Computed values

## wurtzite GaN in P6<sub>3</sub>mc, Ir-for-Ga substitution, charge -1, spin 3/2, about C3v symmetry, nucleus: Ga with 4 N at 1.93 to 1.95 Å, 6.38 Å from the atom with the most spin, mean of 6 alike
DD-PBE0 on HSE06 geometries results
remark: the isotropic part lacks core polarization
A<sub>iso</sub>(⁶⁹Ga): 2.69 MHz
axial hyperfine coupling constant b of ⁶⁹Ga (with A∥ = a + 2b): 0.16 MHz

## Mo3Si in Pm-3n, Re on Si's site
PBEsol on r2SCAN geometries results
remark: not checked against measurements
Re impurity formation energy, referenced to bulk Re and bulk Si: 2.18 eV

## monoclinic BiSbTe<sub>3</sub> in P2/m, Er-for-Bi substitution, an ordered alloy, with the pure elements as reservoirs
DFT-HSE06 results
remark: an unsure finite-size correction; the guest's 4f shell is frozen; not checked against measurements
defect formation energy with E<sub>F</sub> halfway between the VBM and CBM: -3.31 eV
favored charge state for the Fermi level at the gap center: 0.00 e
formation energy (charge 0, Fermi level at VBM): -3.31 eV

## amorphous In-Zn oxide (In:Zn = 1:2), O atom (of a hydroxyl; neighbours Zn at 2.01 Å (which has 5 O), In at 2.16 Å (6 O); H at 0.971 Å; 0.97 Å from the defect) at interstitial H (charge -1; as a hydroxyl; nearest metals Zn at 2.2 Å, In at 2.5 Å, Zn at 2.5 Å, Zn at 2.6 Å and Zn at 2.7 Å)
HSE06 on r2SCAN geometries results
remark: such values missed their lab check; a learned potential made the glass; it may ionize in a larger cell; metals trap two of the electrons, and in HSE06 such forms are almost never as stable as charge +1; includes a lasting rearrangement of the glass
¹⁷O QCC (C_Q): -6.12 MHz
electric-field-gradient (EFG) asymmetry η: 0.57

## SnF<sub>4</sub> surface with (001) orientation, top Sn atom (originally bonded to 6 F) carrying 1 DME (DME = 1,2-dimethoxyethane), 1.65 nm² cell
r2SCAN+rVV10 results
QTAIM charge of the Sn atom: 2.83 e
total net charge on the ligands (Bader): 0.22 e
Δz of the Sn atom (positive outward): 0.15 Å
shortest Sn-surface bond distance, d<sub>min</sub>: 2.08 Å
number of unbroken bonds between the Sn atom and the surface: 5

## O vacancy with added N near the amorphous HfO<sub>2</sub>/amorphous In<sub>2</sub>O<sub>3</sub> interface, 2.0 Å into the amorphous HfO2 from interface 1
HISS results
remark: one site in one model; a lower state of another sort isn't counted; a lower structure may be missing; the passivant doesn't stay bonded at the defect; includes a wider rearrangement of the stack; not checked against measurements
dissociation energy for release of a free N atom, E<sub>F</sub> = E<sub>VBM</sub> of a-In<sub>2</sub>O<sub>3</sub>: 9.08 eV

## dissociation of [Pd(C<sub>2</sub>H<sub>3</sub>O<sub>2</sub>)(H<sub>2</sub>O)<sub>3</sub>]⁺ into [Pd(C<sub>2</sub>H<sub>3</sub>O<sub>2</sub>)(OH)(H<sub>2</sub>O)<sub>2</sub>] and H⁺ in aqueous solution, ligand, in any protonation state: acetate
PBE0-D3(BJ)/SMD//B3LYP-D4 with no outer waters and a literature proton hydration energy results
remark: the same calculation in ωB97M-V/SMD missed its lab check; the method's mean absolute error on like measurements is 4.1 log units
pKa (25 °C): 3.9

## SiO<sub>2</sub>/4H-SiC stack with (0001) and (000-1) interfaces, Si atom (bonded to 3 C at 1.84 to 1.85 Å and 1 F at 1.84 Å; bonded to the added F; 0.9 Å into the 4H-SiC from the interface at the Si face (0001) of 4H-SiC) at an O vacancy with added F (charge +1; 0.9 Å into the amorphous SiO2 from the interface at the Si face (0001) of 4H-SiC) in a stack
HSE06 ΔSCF results
remark: atoms' shifts narrowly missed their lab check; one small model of the interface; the frozen core made Si's shifts 12% too large in test molecules
Si 2p core-level shift (CLS) referenced to the same atom in the defect-free cell: 1.33 eV

## amorphous oxide of In and Ga in the atomic ratio 2:1, O atom (bonded to 3 In; 3.43 Å from the defect) at an O vacancy (charge 0; the missing O was bonded to 4 In; nearest metals In at 1.7 Å, In at 1.9 Å, In at 2.3 Å, In at 2.4 Å and Ga at 3.5 Å)
DFT-r2SCAN results
remark: such values missed their lab check; a learned potential made the glass; it may ionize in a larger cell
¹⁷O QCC (C_Q): 2.67 MHz
electric-field-gradient (EFG) asymmetry η: 0.81

## β-ZrF<sub>4</sub>(100) decorated with a single ZrF<sub>4</sub> unit, ligand transfer F* + HBr → Br* + HF, which hands Br to the added Zr atom (originally bonded to 6 F), 1.54 nm² cell
transition-state theory on r2SCAN+rVV10 results
remark: this method missed its lab check on barriers; the products lie above the transition state
log10 of the rate per empty site in s⁻¹ for gas-phase reactant at 1 Torr crossing the barrier at 150 °C: 3.9
log10 of the rate per empty site in s⁻¹ for gas-phase reactant at 1 Torr crossing the barrier at 250 °C: 3.5
log10 of the rate per empty site in s⁻¹ for gas-phase reactant at 1 Torr crossing the barrier at 350 °C: 3.3
log10(k/s⁻¹) from the adsorbed state at 150 °C: 9.0
log10(k/s⁻¹) from the adsorbed state at 250 °C: 9.7
log10(k/s⁻¹) from the adsorbed state at 350 °C: 10.2

## Na and B co-doped wurtzite ZnO (8.33% and 8.33% of cation sites, respectively), stress-free, one quasi-random Zn40Na4B4O48 cell
DFT-HSE06 results
remark: not checked against measurements
piezoelectric coupling coefficient k<sub>t</sub>^2: 9.6 %

## gaseous Si(SiMe3)Cl3, name: trichloro(trimethylsilyl)silane
CCSD(T)//ωB97X-D3(BJ) results
VIE: 9.86 eV
adiabatic ionization energy: 8.95 eV

## N vacancy with added H near the interface of Si<sub>3</sub>N<sub>4</sub> on the polar faces of GaN, 1.4 Å into the GaN from interface 1, the Ga face, (0001), of GaN against Si3N4
DFT-HSE06 results
remark: one site in one model; the passivant doesn't stay bonded at the defect; the defect moves or rebonds away from this site; its depth differs with its charge; this method missed its lab check
isotropic part of the 69Ga hyperfine tensor at the atom with the largest spin, charge state -1: 2821.8 MHz

## O vacancy decorated with 2 F atoms in the interfacial region of orthorhombic HfO<sub>2</sub>(100) on amorphous SiO<sub>2</sub>, 0.3 Å into the orthorhombic HfO2 from interface 1
DFT-HSE06 results
remark: one site in one model; not checked against measurements
binding energy (positive if bound) relative to 2 separate atoms of interstitial F 6.0 Å into the amorphous SiO2 (Fermi level at the VBM of orthorhombic HfO2): 7.89 eV
binding energy (positive if bound) relative to 2 separate atoms of interstitial F 6.0 Å into the amorphous SiO2 (Fermi level at mid-gap of orthorhombic HfO2): 4.97 eV
binding energy (positive if bound) relative to 2 separate atoms of interstitial F 6.0 Å into the amorphous SiO2 (Fermi level at the CBM of orthorhombic HfO2): -1.44 eV

## amorphous oxide of Ga and Zn in the atomic ratio 1:2, Zn atom (bonded to 4 O; 3.63 Å from the defect) at an O vacancy (charge 0; the missing O was bonded to 2 Ga and 1 Zn; nearest metals Zn at 1.5 Å, Ga at 1.9 Å, Ga at 2.4 Å, Zn at 3.2 Å and Zn at 3.4 Å)
DFT-r2SCAN results
remark: such values missed their lab check; a learned potential made the glass
⁶⁷Zn quadrupolar coupling constant C_Q: -14.6 MHz
electric-field-gradient (EFG) asymmetry η: 0.54

## alpha-quartz SiO2 in P3221, Al on Si's site next to N on O's site, in its lowest form at each charge
DFT-r2SCAN results
remark: depends on the cell's size; not checked against measurements
relaxation volume ΔV<sub>rel</sub> of the +1 charge state, Fermi energy at the valence band edge: -2.3 Å^3
trace of the relaxation volume tensor for q = +1, E<sub>F</sub> at the CBM: 12.6 Å^3

## tetragonal Nb-Al compound NbAl<sub>3</sub> in I4/mmm, D022 structure, in tension along [101], other stresses relaxed
DFT-r2SCAN results
lowest phonon frequency at 15% tensile strain (small-supercell wavevectors, translational modes excluded, negative if imaginary): -0.55 THz

## Ge(111) whose top-layer Ge atoms each carry one Br, etch step (*Ge)2GeBr2 + Cl(g) → (*Ge)GeBr2Cl + *Ge• (Cl• breaking the Ge-Ge back bond; once the site has reacted with 1 Br2), 1.25 nm² cell
RPBE//r2SCAN+rVV10 results
remark: not checked against measurements; an adsorbed atom starts beneath the surface; includes the strain of a crowded layer; its electronic state is in doubt; other bonds change too; without the halogen atom's spin-orbit coupling
reaction energy relative to the separated reactants: -5.61 eV

## protolysis of V(N(CH<sub>3</sub>)<sub>2</sub>)4 by HCOOH in the gas phase, giving V(N(CH<sub>3</sub>)<sub>2</sub>)3(HCOO) and HN(CH<sub>3</sub>)<sub>2</sub>
ωB97M-V//ωB97X-D3(BJ) results
remark: this method missed its lab check on transition metals' reaction enthalpies
enthalpy of reaction at 298 K: -66.3 kJ mol⁻¹
Δ<sub>r</sub>G(100 °C, 1 bar): -68.1 kJ mol⁻¹
Δ<sub>r</sub>G(200 °C, 1 bar): -69.2 kJ mol⁻¹
Δ<sub>r</sub>G(300 °C, 1 bar): -70.3 kJ mol⁻¹
Δ<sub>r</sub>G(400 °C, 1 bar): -71.5 kJ mol⁻¹

## O-site F dopant in low-density a-InGaZnO<sub>4</sub> (5.53 g/cc), at an O site originally bonded to Ga at 1.85 Å, Zn at 1.87 Å, Zn at 1.97 Å
DD-PBE0 results
remark: a learned potential made the glass; not checked against measurements; one site in one model; may include the glass's own relaxation
Fermi level, counted upwards from the conduction band minimum, at which the ion takes two electrons and parts into a neutral O vacancy and a distant ion (charge +1): 0.42 eV

## Al<sub>0.67</sub>Sc<sub>0.33</sub>N in the flat-layer P6_3/mmc-type hexagonal structure (planarity imposed), 16.7% of cation sites occupied by Y, clamped to the wurtzite phase's (0001) plane at +3% biaxial strain, one quasi-random Al24Sc16Y8N48 cell
HSE06 on r2SCAN+rVV10 geometries results
remark: not checked against measurements
valence-band edge referenced to that of the wurtzite film, with anion-site alignment: 0.62 eV
conduction band minimum relative to that of the wurtzite film, aligned at the anions: -0.37 eV

## first intermediate (INT1) of H<sub>3</sub>PO<sub>4</sub>-promoted hydrolytic Si–N scission in the SiN_x model cluster SiF<sub>3</sub>-NHSiF<sub>3</sub> in water, 3 further explicit waters, etchant at 1 mol/L, associative path; at this point: adduct
B3LYP-D4/C-PCM results
interatomic distance r(Si-N) for the bond to the departing group: 1.730 Å
silicon–oxygen distance in the new bond: 1.710 Å
angle between the newly bound group and the leaving group at the reaction center: 124 deg

## amorphous Zn<sub>2</sub>SiO<sub>4</sub> network, reaction Si-O + H2 → Si-H + H-O of one molecule with one Si-O bond, at one 1.65 Å bond picked for a low product, with the attacked Si bonded to 4 O, and the leaving O to 1 Si and 2 Zn at angles of 91° and 111° to the bond
PBE0-D3(BJ) on r2SCAN+rVV10 geometries results
remark: not checked against measurements; a learned potential made the glass; the search is unsure in glasses with a metal
reactant complex energy with respect to the isolated molecule and the empty glass: 0.16 eV

## an O vacancy with added 2 H near the interface of amorphous La2O3 on amorphous SiO2, 0.5 Å into the amorphous La2O3 from interface 1
DFT-r2SCAN results
remark: one site in one model; its depth differs with its charge; not checked against measurements
binding energy of 2 H atoms relative to separate interstitials 3.5 Å into amorphous SiO<sub>2</sub> (positive if bound), Fermi level at the amorphous La<sub>2</sub>O<sub>3</sub> conduction-band edge: 0.19 eV

## wurtzite AlN, missing Al atom next to an Y-for-Al substitution, charge -1, spin 1, about Cs symmetry, nucleus: Al with 4 N at 1.78 to 1.92 Å, 3.14 Å from the atom with the most spin, mean of 2 alike
r2SCAN on HSE06 geometries results
aluminum-27 nuclear quadrupole coupling eQV_zz/h: -6.49 MHz
net unpaired spin inside the atomic Voronoi polyhedron: 0.001 electrons

## aminated monoclinic HfO<sub>2</sub>(001) bearing 3.8 μ-NH<sub>2</sub> and 3.8 μ-OH per nm², band of the O-H stretch of hydrogen-bonded OH bonded to two Hf (one mode per cell) at the reacting site before the step N-H* + SiMe3(NMe2) → N-SiMe3* + HNMe2, 1.1 nm² cell
rev-vdW-DF2 results
remark: not checked against measurements
IR intensity per cell with the field normal to the surface: 1.2 km/mol

## m-ZrO<sub>2</sub>, N-for-O substitution, on the O site with 3 Zr neighbours at a mean 2.09 Å, net spin 1 μB at charge +2 and 0 μB at charge +1, in a metastable form at charge +2
HISS + one-dimensional multiphonon theory with HSE06 coupling results
remark: one charge is never the lowest (negative U); the host also self-traps holes; such values missed their lab check badly, and real capture can be far faster
hole trapping cross-section at room temperature, direct multiphonon mechanism, trap charge +1 before capture: 1.2e-18 cm²

## 4H-SiC, F interstitial next to a missing Si atom, on the quasi-cubic site of Si, net spin 2 μB at charge -1 and 1 μB at charge -2
DD-r2SCAN results
remark: the spin is unsure; such barriers missed their lab check, and real ones can be far lower
non-radiative electron-capture barrier by Marcus theory, starting from charge state -1: 0.13 eV

## clean Si(111)-(2×2) adatom–rest-atom surface, surface Si atom (bonded to H and 3 Si; 1.2 Å below the adsorbate-free surface's top heavy atom) beside reacted HF (split into F (on Si) and H (on Si)), coverage 0.65 per nm²
HSE06 ΔSCF on r2SCAN+rVV10 geometries results
remark: the real surface's full reconstruction is left out; other products may be lower
BE(Si 2p3/2) relative to E<sub>vac</sub> of the surface prior to adsorption (single-line experimental calibration): 104.13 eV
Si 2p3/2 chemical shift referenced to the substrate's own Si 2p3/2 line: 0.03 eV

## wurtzite Al<sub>0.75</sub>Sc<sub>0.25</sub>N with Hf on 4.17% of the cation sites and C on 4.17% of the anion sites, stress-free, one quasi-random Al34Sc12Hf2C2N46 cell, uniform polarization reversal through the layered hexagonal structure
DFT-PBEsol results
remark: the same calculation in r2SCAN+rVV10 missed its lab check; real films switch at far lower fields
E<sub>c</sub> (intrinsic, max. path slope, forward): 10.6 MV/cm
intrinsic E<sub>c</sub> from the steepest slope of the path (backward): 11.4 MV/cm

## WS<sub>2</sub> 6-layer with stacking sequence AbA/BcB/CaC/BcB/CaC/AbA, sites lettered from the bottom, anions in capitals
DFT (LDA) results
remark: not checked against measurements
interlayer gap d between layers 1 and 2 from the bottom, measured between facing atomic planes: 2.934 Å
interlayer gap d between layers 2 and 3 from the bottom, measured between facing atomic planes: 2.940 Å
interlayer gap d between layers 3 and 4 from the bottom, measured between facing atomic planes: 2.944 Å
interlayer gap d between layers 4 and 5 from the bottom, measured between facing atomic planes: 2.942 Å
interlayer gap d between layers 5 and 6 from the bottom, measured between facing atomic planes: 2.934 Å

## adsorbed PH on Al-terminated Ni<sub>2</sub>Al<sub>3</sub>(10-11)
rev-vdW-DF2 results
shortest adsorbate-to-substrate P–Al bond distance: 2.52 Å
P-H bond length of the adsorbed species: 1.45 Å